First-principles data

aqueous species GeH(GeH3)(OH)–GeH3, starting structure, before any attack on the bond at the dash
functional: B3LYP-D4/C-PCM
Ge-Ge bond distance (bond to the leaving group): 2.443 Å

aqueous half-reaction [Cu(NO3)(H2O)5]⁺ + e⁻ ⇌ [Cu(NO3)(H2O)3] + 2 H2O, ligand, in any protonation state: nitrate
functional: ωB97M-V/SMD//B3LYP-D4 with no outer waters and a literature proton hydration energy
remark: this method missed its lab check; the method's mean absolute error on like measurements is 0.49 V
E⁰ vs. standard hydrogen electrode: 0.66 V

unsaturated bond on a Ga atom bonded to three N atoms, close to the interface of SiO2 on the polar faces of GaN, 0.7 Å into the GaN from interface 1, the Ga face, (0001), of GaN against SiO2, total charge 0, reaction: Ga• + H2O → Ga-OH + H
functional: r²SCAN + harmonic transition-state theory
remark: one path at one site in one model; the released atom ends up bonded, not free; may include a change elsewhere in the stack; only H's modes are counted; no tunnelling; not checked against measurements
k_f,H/k_f,D at 125 °C: 7.7
k_f,H/k_f,D at 400 °C: 3.2

HfF4(100) surface with one added formula unit of HfF4, ligand transfer F* + SiCl4 → Cl* + SiFCl3, which hands Cl to the added Hf atom (originally bonded to 6 F), 1.52 nm² slab cell
functional: ωB97M-V//r²SCAN+rVV10
remark: r2SCAN+rVV10 missed its lab check on barriers
intrinsic activation energy (relative to the adsorbed reactant): 0.72 eV
transition state energy with respect to the separated reactants: 0.08 eV
reverse barrier from the adsorbed products: 0.83 eV
max_(i<j) (E_j − E_i) along the reaction path, including desorption: 0.72 eV

silicon-rich a-SiN:H ([H] = 13 at.%, cell composition Si52N56H16), reaction Si-N + NH3 → Si-NH2 + H-N of one molecule with one Si-N bond, one site selected as typical, initial bond length 1.71 Å, attacked Si linked to 1 H and 3 N, leaving-group N to 3 Si at 115° and 118° to the bond being broken
functional: PBE0-D3(BJ) on r²SCAN+rVV10 geometries
remark: barely checked against measurements; the glass is a bond-switching model; probably about 0.2 eV too low, to judge by coupled cluster on molecules; the attacked bond doesn't fully break; includes a lasting rearrangement of the glass
transition state energy E_TS (referenced to the free gas and pristine glass): 2.88 eV

SiC (4H polytype, (0001) surface, one H bound to each top Si), reaction Si-H* + RuO4 → Si-(RuO4·H)*, in-plane cell area 0.98 nm²
functional: r²SCAN+rVV10
remark: on the hexagonally stacked one of this polytype's two terraces
q_B(reacting Si, TS) from Bader charge analysis: 2.75 e
q_B(reacting H, TS) from Bader charge analysis: -0.33 e

O interstitial in an amorphous In-Zn mixed oxide (In:Zn = 2:1 by moles of metal), at a site where it rests at charge 0 as a peroxide ion, with O bonded to In at 2.22 Å, In at 2.25 Å, and O bonded to In at 2.22 Å, In at 2.31 Å, Zn at 2.40 Å, Fermi level at the conduction band minimum, against ½O2
functional: r2SCAN
remark: a learned potential made the glass; not checked against measurements, and a related check on crystals missed; one site in one model
defect formation energy, q = 0: 0.47 eV
defect formation energy, q = -2: -0.22 eV

bcc W(110)/melt-quenched W5Si3/bcc W(110) junction with a W5Si3 thickness of about 10 Å, ground state among 3 small samples only, first-named layer at the bottom, close-packed rows parallel across the stack
functional: PBEsol + Landauer transport
remark: the same calculation in r2SCAN missed its lab check on sharp joins of pure metals; a learned potential made the glass; the film has at least partly crystallized
resistance-area product: 3.13 fΩ m²
mean electron reflectivity: 73.6 %
ballistic Landauer conductance per unit area: 0.2350 ×10¹⁵ S/m²

beta-Ga2O3 (C2/m), As-for-O substitution, O site, CN = 4 (Ga), d_avg = 2.01 Å, M = 1 μB (q = +4), 0 μB (q = +3)
functional: HISS
remark: it has rearranged away from the named sites; one charge is never the lowest (negative U); an unsure charge correction; this method missed its lab check
(4+/3+) thermodynamic transition level above the valence band edge: 2.33 eV
(4+/3+) thermodynamic transition level below the conduction band edge: 3.06 eV

an intermediate of the gas-phase ligand exchange Mo(N(CH3)2)4 + BH3 → MoH(N(CH3)2)3 + BH2N(CH3)2, singlet, with both the old and the new bonds
functional: r²SCAN-D4//ωB97X-D3(BJ) (ωB97X-V for some structures)
remark: not checked against measurements
enthalpy relative to the separated reactants at 298 K: -197.3 kJ mol⁻¹

tetragonal (P42/nmc) HfO2 with La on 6.25% of the cation sites and Ta on 6.25% of the cation sites, clamped to the polar phase's (001) plane at 0% biaxial strain, in its own lowest orientation, one quasi-random Hf28La2Ta2O64 cell
functional: r²SCAN+rVV10
remark: the tetragonal cell is distorted, and is tetragonal only on average
effective coordination of O atoms: 3.1
average bond length of O: 2.122 Å

CH2CHCCH adsorbed on Mo(111)
functional: detailed balance with unit sticking on r²SCAN+rVV10//rev-vdW-DF2
remark: the same calculation in rev-vdW-DF2 missed its lab check on binding energies
log10(k_des/s⁻¹) at 200 °C: -29.4
log10(k_des/s⁻¹) at 300 °C: -21.0
log10(k_des/s⁻¹) at 400 °C: -15.0

amorphous Al2O3 bearing 7.2 OH groups per square nanometer, Ti atom (bonded to 4 Cl, and to 2 O of the surface) of intact adsorbed TiCl4, at a coverage of 0.90/nm²
functional: PBEsol ΔSCF on r²SCAN+rVV10 geometries
remark: its lab check passed, but had no case like this; one small patch, and a learned potential made the glass; the surface is metastable, as it has a lower form; its calibration, in a metal, may not carry over; less sure, as electrons probably drifted into a level that the hole pulls down; less sure for a transition metal in a compound
binding energy E_b of the titanium 2p3/2 level with respect to the vacuum level of the surface without adsorbates (calibrated to one measured line): 462.72 eV

Sn_In with added H near the a-HfO2/a-In2O3 interface, 0.3 angstroms inside the In2O3 (amorphous) from interface 1
functional: HSE06
remark: one site in one model
M_tot (spin) for charge state 0: 0.00 μ_B

Si(111) covered by 1 ML H (one per top Si atom), etch step H2O2(g) → H2O (near the surface, with no covalent bond to it) + O (on a further Si and a further H), with the surface's Si-H parted (the first reaction of H2O2 near the Si-H end group's bond of (*Si)3SiH), 1.15 nm² slab cell
functional: r²SCAN+rVV10
change in zero-point energy from the adsorbed state to the transition state: -0.08 eV
ZPE(TS) − ZPE(separated reactants): -0.05 eV
zero-point vibrational energy correction to the adsorption energy before reaction: 0.03 eV
change in zero-point energy from the separated reactants to the product: 0.04 eV

amorphous InGaZnO_x (In/Ga/Zn molar ratio 2/1/2), In atom (neighbours O at 2.11, 2.19, 2.24, 2.26 and 2.27 Å; H at 1.86 Å; nearest metal In at 3.26 Å; 1.86 Å from the defect) at interstitial H (charge -1; as H on metal; nearest metals In at 1.9 Å, In at 2.0 Å, Zn at 3.1 Å, Zn at 3.3 Å and Zn at 3.5 Å)
functional: LAK ΔSCF on r²SCAN geometries
remark: not checked against measurements; a learned potential made the glass; usually not the lowest form at this charge; includes a lasting rearrangement of the glass; without the cell's charged background, about 0.2 eV higher per unit of positive charge
In 3d BE shift vs. mean In BE of the defect-free film: -0.07 eV

β-Si3N4 (0001) with surface densities of 6.0 nm⁻² for NH2 and 6.0 nm⁻² for NH, Ti atom (bonded to 4 O, and to N of the surface) of intact adsorbed Ti(OiPr)4, at a coverage of 0.67/nm²
functional: HSE06 ΔSCF on r²SCAN+rVV10 geometries
remark: not checked against measurements; less sure, as electrons probably drifted into a level that the hole pulls down; less sure for a transition metal in a compound
core-level Ti 2p3/2 binding-energy shift (relative to Ti bonded to 4 O in gaseous Ti(OiPr)4): -1.09 eV

low-density a-InGaZnO4 (ρ = 5.53 g/cm³), In atom (neighbours O at 2.11, 2.12, 2.14, 2.23, 2.29 and 2.32 Å; nearest metal Ga at 3.07 Å; 5.43 Å from the defect) at an O vacancy (charge +1; the missing O was bonded to 3 In; nearest metals In at 2.1 Å, In at 2.3 Å, In at 2.4 Å, Ga at 3.6 Å and Zn at 3.7 Å)
functional: LAK on r²SCAN geometries
remark: a learned potential made the glass; this form is never the stable one in HSE06
s-orbital spin population in the atom's PAW sphere: 0.004 electrons
p component of the local spin magnetization in the PAW sphere: 0.001 electrons
net spin of d character in the atom's projector augmented-wave sphere: 0.001 electrons

clean CoSi2(111) surface with Si–Co–Si trilayer termination, As atom (bonded to 3 H, and to Co of the surface) of intact adsorbed AsH3, at a coverage of 0.91/nm²
functional: r²SCAN on r²SCAN+rVV10 geometries
ground-state partial charge on As from Bader analysis: 0.78 e
net Bader charge of the core-ionized arsenic atom, core-hole charge included: 0.42 e
adsorbate's uptake of Bader electrons in response to core ionisation (overstates the charge transfer): 0.77

BN (F-43m), missing B atom adjacent to a H interstitial defect, most stable configuration of each charge state
functional: r2SCAN
remark: not checked against measurements
lowest principal value of the force dipole tensor at defect charge q = -1, Fermi level at the top of the valence band (positive when it dilates the crystal): 2.4 eV
intermediate principal value of the force dipole tensor (elastic dipole, positive for dilation of the crystal) in the -1 charge state, E_F at the valence band top: 5.1 eV
maximum eigenvalue of the elastic dipole tensor P_ij for q = -1 and E_F = E_VBM (positive = expansive): 9.5 eV

the gas-phase reaction NiCp(NO) → NiCp + NO
functional: r²SCAN-D4//PBE0-D3(BJ)
remark: not checked against measurements; the program warned about an electronic state
Δ_rH(298 K): 381.1 kJ mol⁻¹

self-trapped holes (a peroxide at charge +2) in amorphous In-Ga oxide (In:Ga = 1:1), on atoms within a few Å of an O site at the top of the valence band, originally bonded to In at 2.04 Å, In at 2.10 Å, In at 2.11 Å, Fermi level at the conduction band minimum, against the perfect film
functional: HISS
remark: a learned potential made the glass; not checked against measurements, and a related check on crystals missed; one site in one model
defect formation energy, q = +2: 4.29 eV

Si32C16O48H32 model of organosilicate glass (SiCOH) in which one bridge in four is CH2, one Xe atom, lowest-energy site in one cell, centered 2.97 Å from the nearest atom of the pristine glass, shortest contact Xe–H 3.07 Å
functional: rev-vdW-DF2 on r²SCAN+rVV10 geometries
remark: not checked against measurements; the glass is a bond-switching model
E_sol (vs. free gas, < 0 if bound): -0.35 eV

gas-phase reaction InMe2(NEtMe) → InMe2 + NEtMe
functional: PBE0-D3(BJ)
remark: not checked against measurements
BDE at 298 K: 246.7 kJ mol⁻¹
reaction entropy change at 298 K, 1 bar: 187 J/(mol K)

a regular In-O bond near the interface of amorphous Al2O3 on amorphous InGaZnO4, 2.0 Å into the amorphous InGaZnO4 from interface 1, total charge 0, reaction: among the atoms of In-O + HF, a step that breaks In-O, In-O, In-O, In-O, Zn-O, O-Al and O-H and forms In-O, In-O, In-F, In-O, O-Al, O-Al and O-H
functional: r2SCAN
remark: one path at one site in one model; not checked against measurements
reaction energy ΔE_r (E_FS − E_IS): -0.54 eV

decomposition of surface-bound cyclo[C(C(CH)(CH3))CCHC(CH3)(O)CHCH] to adsorbed cyclo[C(C(C)(CH3))CCHC(CH3)(O)CHCH] and adsorbed H over Ru(10-11)
functional: harmonic transition-state theory on rev-vdW-DF2
remark: this method missed its lab check on barriers
log10 of the rate constant of the forward reaction in s⁻¹ at 200 °C: 8.2
log10 of the rate constant of the forward reaction in s⁻¹ at 300 °C: 9.1
log10 of the rate constant of the forward reaction in s⁻¹ at 400 °C: 9.7
base-10 logarithm of the per-site reverse rate constant in s⁻¹ at 300 °C and unit coverages: 6.4

amorphous InGaZnO_x (In/Ga/Zn molar ratio 3/1/2), Ga atom (neighbours O at 1.80, 1.81 and 1.84 Å; nearest metal Zn at 3.02 Å; 2.02 Å from the defect) at an O vacancy (charge +1; the missing O was bonded to 1 In, 1 Ga and 2 Zn; nearest metals Ga at 2.0 Å, Zn at 2.1 Å, Zn at 2.3 Å, In at 2.6 Å and Ga at 3.3 Å)
functional: LAK on r²SCAN geometries
remark: a learned potential made the glass; this form is never the stable one in HSE06
s-orbital spin population in the atom's PAW sphere: 0.027 electrons
p component of the local spin magnetization in the PAW sphere: 0.043 electrons
net spin of d character in the atom's projector augmented-wave sphere: 0.011 electrons

aqueous species TiO(C2H2O3)(OH)2²⁻, distorted trigonal bipyramidal, singlet, ligand bound by 1 alcohol O and 1 carboxyl O; ligand, in any protonation state: glycolate
functional: B3LYP-D4/C-PCM with no outer waters
highest harmonic vibrational frequency: 3822 cm^-1

H2O/Al3Sc(111) with mixed Al/Sc termination
functional: RPBE//rev-vdW-DF2
remark: the same calculation in rev-vdW-DF2 missed its lab check
surface binding energy of the adsorbate, E_b (negative if bound): -0.41 eV

amorphous TiO2 surface bearing 4.1 OH groups per nm², reaction [C2H3O2]* + HfCl4 → Cl* + [C2H3O2]HfCl3* at a full inhibitor layer of acetic acid (bound by AcOH + OH* → C2H3O2* + H2O; 4.1 per nm²), less one molecule per cell,, 1.46 nm² surface unit cell, gas-phase pressure of 10 Pa
functional: transition-state theory on ωB97M-V//r²SCAN+rVV10
remark: not checked against measurements; one patch of a glass that a learned potential made; the product can fall back, so it assumes a further step that takes 1 s; with estimated vibrations
log10 of the site-normalised net rate (s⁻¹) at 150 °C, parallel reactions not considered: 1.5
log10 of the site-normalised net rate (s⁻¹) at 250 °C, parallel reactions not considered: 0.7
log10 of the site-normalised net rate (s⁻¹) at 350 °C, parallel reactions not considered: -1.6

bare Rh(111) surface, ordered monolayer of the thiol C8H18S (R-SH → RS* + ½ H2, R = octyl), 4.6 molecules per square nanometre, with 2 in the computational cell
functional: optB88-vdW on rev-vdW-DF2 geometries
remark: not checked against measurements
grafting energy per molecule from the vapour onto the ungrafted surface (favourable when negative): -2.76 eV

substrate-free HfO2 film with a thickness of 8 cation layers, cut parallel to the (011) plane of the polar Pca21 crystal, polar axis [001], H2O-covered surfaces (5 H2O/37 Å² each)
functional: LDA on r²SCAN+rVV10 geometries
remark: the same calculation in r2SCAN+rVV10 missed its lab check; includes the effect of the field from its faces' net charge; rough, as the bare film leaves this phase
reaction energy per H2O taken up by the bare film (negative if exothermic): -1.361 eV